Computed values

Within mTASK, Al4GaN5 (I4/m) (-4.5% axial strain in the [100] direction) is found to have an electron band mass of 0.47 m_e.